{"formula": "CaAu2Si2", "sg": "I4/mmm", "case": "(001) surface, ending in half a plane of Au over Si", "xc": "DFT-r2SCAN", "outward displacement of the outermost Au atoms relative to the slab centre [Å]": -0.43}
{"formula": "trigonal WMoS4", "sg": "P-3m1, trigonal", "case": "sulfur-on-molybdenum antisite", "xc": "r2SCAN+rVV10 with HSE06 band edges", "remark": "further charges may be stable", "zero-phonon line for hole capture in charge state -1 [eV]": 0.70, "relaxation energy for hole capture in charge state -1 [eV]": 0.03, "free-to-bound emission peak (radiative hole capture, initial q = -1) [eV]": 0.66, "emission linewidth at 300 K for hole capture by the -1 charge state [eV]": 0.10}
{"formula": "Ti4N", "sg": "Cmmm", "case": "(201) surface, ending in Ti over Ti2N", "xc": "DFT-r2SCAN", "surface energy σ [J m⁻²]": 2.1}
{"formula": "c-In2O3", "case": "nitrogen–vacancy complex (N_O–Vac_In)", "xc": "DFT-HSE06", "remark": "shallow levels aren't counted", "maximum stable charge [e]": 4, "lowest stable charge state [e]": 0}